{"formula": "free pair of neutral carbon and nitrogen atoms", "case": "lowest-energy electronic solution found, classical scattering integral over the repulsive part of the pair potential, energy as ECM", "xc": "scalar-relativistic r²SCAN", "remark": "not checked against measurements", "σm at 100 eV [Å²]": 1.13, "σm at 300 eV [Å²]": 0.580, "σm at 1000 eV [Å²]": 0.204, "σm at 3000 eV [Å²]": 0.0664}
{"formula": "an isolated pair of neutral Li and Mg atoms", "case": "lowest electronic state found, classical scattering by the repulsive part of the potential, by centre-of-mass energy", "xc": "scalar-relativistic CCSD(T)", "remark": "not checked against measurements", "σm at 100 eV [Å²]": 1.31, "σm at 300 eV [Å²]": 0.594, "σm at 1000 eV [Å²]": 0.184, "σm at 3000 eV [Å²]": 0.0557}
{"formula": "free pair of neutral mercury and thallium atoms", "case": "lowest-energy electronic solution found, classical scattering integral over the repulsive part of the pair potential, energy as ECM", "xc": "scalar-relativistic LDA", "remark": "not checked against measurements", "σm at 100 eV [Å²]": 6.25, "σm at 300 eV [Å²]": 4.16, "σm at 1000 eV [Å²]": 2.44, "σm at 3000 eV [Å²]": 1.41}
{"formula": "an isolated pair of neutral C and Pb atoms", "case": "lowest electronic state found, classical scattering by the repulsive part of the potential, by centre-of-mass energy", "xc": "scalar-relativistic r²SCAN", "remark": "not checked against measurements", "σm at 100 eV [Å²]": 2.98, "σm at 300 eV [Å²]": 1.76, "σm at 1000 eV [Å²]": 0.883, "σm at 3000 eV [Å²]": 0.409}
{"formula": "an isolated pair of neutral Ni and In atoms", "case": "lowest electronic state found, classical scattering by the repulsive part of the potential, by centre-of-mass energy", "xc": "scalar-relativistic LDA", "remark": "not checked against measurements", "σm at 100 eV [Å²]": 4.28, "σm at 300 eV [Å²]": 2.72, "σm at 1000 eV [Å²]": 1.47, "σm at 3000 eV [Å²]": 0.790}
{"formula": "free pair of neutral xenon and gold atoms", "case": "lowest-energy electronic solution found, classical scattering integral over the repulsive part of the pair potential, energy as ECM", "xc": "scalar-relativistic ωB97M-V", "remark": "not checked against measurements", "σm at 100 eV [Å²]": 5.91, "σm at 300 eV [Å²]": 3.93, "σm at 1000 eV [Å²]": 2.30, "σm at 3000 eV [Å²]": 1.29}
{"formula": "an isolated pair of neutral S and Bi atoms", "case": "lowest electronic state found, classical scattering by the repulsive part of the potential, by centre-of-mass energy", "xc": "scalar-relativistic CCSD(T)", "remark": "not checked against measurements", "σm at 100 eV [Å²]": 4.68, "σm at 300 eV [Å²]": 2.84, "σm at 1000 eV [Å²]": 1.51}
{"formula": "free pair of neutral tellurium and barium atoms", "case": "lowest-energy electronic solution found, classical scattering integral over the repulsive part of the pair potential, energy as ECM", "xc": "scalar-relativistic MP2", "remark": "not checked against measurements", "σm at 100 eV [Å²]": 6.57, "σm at 300 eV [Å²]": 4.02}
{"formula": "free pair of neutral niobium and xenon atoms", "case": "lowest-energy electronic solution found, classical scattering integral over the repulsive part of the pair potential, energy as ECM", "xc": "scalar-relativistic CCSD(T)", "remark": "not checked against measurements", "σm at 100 eV [Å²]": 5.89, "σm at 300 eV [Å²]": 3.64, "σm at 1000 eV [Å²]": 1.95, "σm at 3000 eV [Å²]": 1.04}
{"formula": "free pair of neutral chlorine and chromium atoms", "case": "lowest-energy electronic solution found, classical scattering integral over the repulsive part of the pair potential, energy as ECM", "xc": "scalar-relativistic ωB97M-V", "remark": "not checked against measurements", "σm at 100 eV [Å²]": 3.15, "σm at 300 eV [Å²]": 1.86, "σm at 1000 eV [Å²]": 0.921, "σm at 3000 eV [Å²]": 0.421}
{"formula": "free pair of neutral calcium and bromine atoms", "case": "lowest-energy electronic solution found, classical scattering integral over the repulsive part of the pair potential, energy as ECM", "xc": "scalar-relativistic Hartree-Fock", "remark": "not checked against measurements", "σm at 100 eV [Å²]": 4.39, "σm at 300 eV [Å²]": 2.50, "σm at 1000 eV [Å²]": 1.19, "σm at 3000 eV [Å²]": 0.579}
{"formula": "free pair of neutral beryllium and scandium atoms", "case": "lowest-energy electronic solution found, classical scattering integral over the repulsive part of the pair potential, energy as ECM", "xc": "scalar-relativistic r²SCAN", "remark": "not checked against measurements", "σm at 100 eV [Å²]": 1.85, "σm at 300 eV [Å²]": 0.915, "σm at 1000 eV [Å²]": 0.357, "σm at 3000 eV [Å²]": 0.131}
{"formula": "free pair of neutral zinc and rhenium atoms", "case": "lowest-energy electronic solution found, classical scattering integral over the repulsive part of the pair potential, energy as ECM", "xc": "scalar-relativistic MP2", "remark": "not checked against measurements; less sure, as one determinant describes the pair poorly", "σm at 100 eV [Å²]": 4.43}
{"formula": "free pair of neutral potassium and hafnium atoms", "case": "lowest-energy electronic solution found, classical scattering integral over the repulsive part of the pair potential, energy as ECM", "xc": "scalar-relativistic PBE0", "remark": "not checked against measurements", "σm at 100 eV [Å²]": 4.35, "σm at 300 eV [Å²]": 2.63, "σm at 1000 eV [Å²]": 1.40, "σm at 3000 eV [Å²]": 0.729}
{"formula": "free pair of neutral beryllium and sodium atoms", "case": "lowest-energy electronic solution found, classical scattering integral over the repulsive part of the pair potential, energy as ECM", "xc": "scalar-relativistic LDA", "remark": "not checked against measurements", "σm at 100 eV [Å²]": 1.33, "σm at 300 eV [Å²]": 0.650, "σm at 1000 eV [Å²]": 0.220, "σm at 3000 eV [Å²]": 0.0693}
{"formula": "free pair of neutral helium and gold atoms", "case": "lowest-energy electronic solution found, classical scattering integral over the repulsive part of the pair potential, energy as ECM", "xc": "scalar-relativistic LDA", "remark": "not checked against measurements", "σm at 100 eV [Å²]": 1.72, "σm at 300 eV [Å²]": 0.926, "σm at 1000 eV [Å²]": 0.407, "σm at 3000 eV [Å²]": 0.163}
{"formula": "free pair of neutral oxygen and phosphorus atoms", "case": "lowest-energy electronic solution found, classical scattering integral over the repulsive part of the pair potential, energy as ECM", "xc": "scalar-relativistic PBE0", "remark": "not checked against measurements", "σm at 100 eV [Å²]": 2.01, "σm at 300 eV [Å²]": 1.13, "σm at 1000 eV [Å²]": 0.463, "σm at 3000 eV [Å²]": 0.183}
{"formula": "an isolated pair of neutral Si and Sc atoms", "case": "lowest electronic state found, classical scattering by the repulsive part of the potential, by centre-of-mass energy", "xc": "scalar-relativistic PBE0", "remark": "not checked against measurements", "σm at 100 eV [Å²]": 3.25, "σm at 300 eV [Å²]": 1.84, "σm at 1000 eV [Å²]": 0.799, "σm at 3000 eV [Å²]": 0.351}
{"formula": "free pair of neutral carbon and rubidium atoms", "case": "lowest-energy electronic solution found, classical scattering integral over the repulsive part of the pair potential, energy as ECM", "xc": "scalar-relativistic MP2", "remark": "not checked against measurements", "σm at 100 eV [Å²]": 2.59, "σm at 300 eV [Å²]": 1.45, "σm at 1000 eV [Å²]": 0.645, "σm at 3000 eV [Å²]": 0.274}
{"formula": "free pair of neutral krypton and molybdenum atoms", "case": "lowest-energy electronic solution found, classical scattering integral over the repulsive part of the pair potential, energy as ECM", "xc": "scalar-relativistic CCSD(T)", "remark": "not checked against measurements; less sure, as one determinant describes the pair poorly", "σm at 100 eV [Å²]": 4.92, "σm at 300 eV [Å²]": 3.05, "σm at 1000 eV [Å²]": 1.61, "σm at 3000 eV [Å²]": 0.842}
{"formula": "free pair of neutral neon and vanadium atoms", "case": "lowest-energy electronic solution found, classical scattering integral over the repulsive part of the pair potential, energy as ECM", "xc": "scalar-relativistic Hartree-Fock", "remark": "not checked against measurements", "σm at 100 eV [Å²]": 2.63, "σm at 300 eV [Å²]": 1.38, "σm at 1000 eV [Å²]": 0.657, "σm at 3000 eV [Å²]": 0.284}
{"formula": "free pair of neutral carbon and gold atoms", "case": "lowest-energy electronic solution found, classical scattering integral over the repulsive part of the pair potential, energy as ECM", "xc": "scalar-relativistic PBE0", "remark": "not checked against measurements", "σm at 100 eV [Å²]": 2.69, "σm at 300 eV [Å²]": 1.65, "σm at 1000 eV [Å²]": 0.840, "σm at 3000 eV [Å²]": 0.391}
{"formula": "free pair of neutral fluorine and xenon atoms", "case": "lowest-energy electronic solution found, classical scattering integral over the repulsive part of the pair potential, energy as ECM", "xc": "scalar-relativistic CCSD(T)", "remark": "not checked against measurements", "σm at 100 eV [Å²]": 3.31, "σm at 300 eV [Å²]": 2.04, "σm at 1000 eV [Å²]": 0.994, "σm at 3000 eV [Å²]": 0.461}
{"formula": "free pair of neutral manganese and lead atoms", "case": "lowest-energy electronic solution found, classical scattering integral over the repulsive part of the pair potential, energy as ECM", "xc": "scalar-relativistic MP2", "remark": "not checked against measurements", "σm at 100 eV [Å²]": 4.92, "σm at 300 eV [Å²]": 3.04}
{"formula": "free pair of neutral hydrogen and gold atoms", "case": "lowest-energy electronic solution found, classical scattering integral over the repulsive part of the pair potential, energy as ECM", "xc": "scalar-relativistic r²SCAN", "remark": "not checked against measurements", "σm at 100 eV [Å²]": 1.17, "σm at 300 eV [Å²]": 0.597, "σm at 1000 eV [Å²]": 0.235, "σm at 3000 eV [Å²]": 0.0868}
{"formula": "free pair of neutral palladium and silver atoms", "case": "lowest-energy electronic solution found, classical scattering integral over the repulsive part of the pair potential, energy as ECM", "xc": "scalar-relativistic CCSD(T)", "remark": "not checked against measurements; less sure, as one determinant describes the pair poorly", "σm at 100 eV [Å²]": 5.12}
{"formula": "free pair of neutral strontium and cadmium atoms", "case": "lowest-energy electronic solution found, classical scattering integral over the repulsive part of the pair potential, energy as ECM", "xc": "scalar-relativistic r²SCAN", "remark": "not checked against measurements", "σm at 100 eV [Å²]": 5.05, "σm at 300 eV [Å²]": 3.15, "σm at 1000 eV [Å²]": 1.79, "σm at 3000 eV [Å²]": 0.940}
{"formula": "free pair of neutral krypton and cesium atoms", "case": "lowest-energy electronic solution found, classical scattering integral over the repulsive part of the pair potential, energy as ECM", "xc": "scalar-relativistic CCSD(T)", "remark": "not checked against measurements", "σm at 100 eV [Å²]": 6.18, "σm at 300 eV [Å²]": 3.60, "σm at 1000 eV [Å²]": 1.88, "σm at 3000 eV [Å²]": 0.982}
{"formula": "free pair of neutral hydrogen and tantalum atoms", "case": "lowest-energy electronic solution found, classical scattering integral over the repulsive part of the pair potential, energy as ECM", "xc": "scalar-relativistic PBE0", "remark": "not checked against measurements", "σm at 100 eV [Å²]": 1.18, "σm at 300 eV [Å²]": 0.575, "σm at 1000 eV [Å²]": 0.223, "σm at 3000 eV [Å²]": 0.0827}
{"formula": "free pair of neutral ruthenium and tellurium atoms", "case": "lowest-energy electronic solution found, classical scattering integral over the repulsive part of the pair potential, energy as ECM", "xc": "scalar-relativistic LDA", "remark": "not checked against measurements", "σm at 100 eV [Å²]": 5.29, "σm at 300 eV [Å²]": 3.46, "σm at 1000 eV [Å²]": 1.93, "σm at 3000 eV [Å²]": 1.05}
{"formula": "free pair of neutral titanium and bromine atoms", "case": "lowest-energy electronic solution found, classical scattering integral over the repulsive part of the pair potential, energy as ECM", "xc": "scalar-relativistic r²SCAN", "remark": "not checked against measurements", "σm at 100 eV [Å²]": 4.03, "σm at 300 eV [Å²]": 2.43, "σm at 1000 eV [Å²]": 1.21, "σm at 3000 eV [Å²]": 0.595}
{"formula": "free pair of neutral lithium and rhodium atoms", "case": "lowest-energy electronic solution found, classical scattering integral over the repulsive part of the pair potential, energy as ECM", "xc": "scalar-relativistic PBE0", "remark": "not checked against measurements", "σm at 100 eV [Å²]": 1.86, "σm at 300 eV [Å²]": 1.00, "σm at 1000 eV [Å²]": 0.445, "σm at 3000 eV [Å²]": 0.175}